1. rhombohedral TaHf3N4 [R-3m], at 1.5 GPa: LAK N(E) within ~0.2 eV of EF 0.325 states/eV per atom
2. AlBP2 [P-3m1]: rVV10 N(E) within ~0.2 eV of EF 0.303 states/eV per atom
3. Ta4MoC5 [R-3m], +0.75% biaxial strain in the (10-10) plane: PBEsol N(E) within ~0.2 eV of EF 0.361 states/eV per atom, E_strained − E_unstrained 2.390 meV per atom, average in-plane stress (tensile positive) 4.931 GPa
4. CaSnSe2Te, ultrathin sheet, fixed PbSnSe2Te cell: LDA (VWN) N(E) within ~0.2 eV of EF 0.797 states/eV per atom
5. cubic LiCuAl2 [Fm-3m]: LDA N(E) within ~0.2 eV of EF 0.221 states/eV per atom, avg. Fermi velocity vF 8.899 10⁵ m/s
6. ScTaAl2 [Pmn21], +2% biaxial strain in the (001) plane: PBEsol N(E) within ~0.2 eV of EF 0.630 states/eV per atom, E_strained − E_unstrained 6.249 meV per atom, average in-plane stress (tensile positive) 2.651 GPa
7. ZrSi4C3Ge2 [P3m1]: GFN1-xTB (tight binding) N(E) within ~0.2 eV of EF 0.508 states/eV per atom
8. 4H-Au: r2SCAN N(E) within ~0.2 eV of EF 0.271 states/eV per atom, avg. Fermi velocity vF 14.09 10⁵ m/s
9. tetragonal CrTiCN [P4/mmm]: LAK (remark: not the ground state) N(E) within ~0.2 eV of EF 0.214 states/eV per atom, avg. Fermi velocity vF 3.871 10⁵ m/s, spin polarisation of the electronic states near the Fermi level 43.39 %, maximum local spin moment 2.445 Bohr magnetons
10. tetragonal CdO [P4/nmm]: LDA (remark: doubtful) N(E) within ~0.2 eV of EF 0.148 states/eV per atom
11. fluorite-type PtGa2 [Fm-3m]: PBEsol N(E) within ~0.2 eV of EF 0.378 states/eV per atom, avg. Fermi velocity vF 10.62 10⁵ m/s, Hill shear modulus 22.80 GPa, VRH-averaged elastic modulus E 64.62 GPa, elastic modulus C11 150.9 GPa, elastic modulus C12 119.3 GPa
12. B2 CoGa [Pm-3m], -3.6% uniaxial strain along [110], other dimensions held: PBE N(E) within ~0.2 eV of EF 0.589 states/eV per atom, avg. Fermi velocity vF 2.790 10⁵ m/s, σ (uniaxial, tension positive) -12.03 GPa
13. rhombohedral TaS2 [R-3m], biaxially strained by -1.5% in the (0001) plane: PBE+D3(BJ) N(E) within ~0.2 eV of EF 0.444 states/eV per atom, E_strained − E_unstrained 5.887 meV per atom, average in-plane stress (tensile positive) -3.308 GPa
14. Co3Cu [P-6m2]: PBEsol N(E) within ~0.2 eV of EF 0.991 states/eV per atom, avg. Fermi velocity vF 2.762 10⁵ m/s, spin polarisation of the electronic states near the Fermi level -64.97 %, maximum local spin moment 1.604 Bohr magnetons
15. tetragonal SbCoO3 [P4mm], at 6 GPa: PBEsol (remark: doubtful) N(E) within ~0.2 eV of EF 0.471 states/eV per atom
16. Cu2TlTe2 [I4/mmm], on the lattice of Cu2TlSe2: PBE N(E) within ~0.2 eV of EF 0.321 states/eV per atom